According to DFT-PBEsol, a neutral copper antisite on the lanthanum site (Cu_La) in tetragonal Cu₃PdLa₂Ge₄ (P4̄m2) (30-atom cell) has a N(E) within ~0.4 eV of E_F of 0.449 states/eV per atom. According to optB86b-vdW, cubic Au₄YCa₃ (Im3̄m) has a N(E) within ~0.4 eV of E_F of 0.648 states/eV per atom.